Computed values

Ag2CdPb (F-43m, cubic)
functional: PBE+D3(BJ)
volume: 21.2 Å³ per atom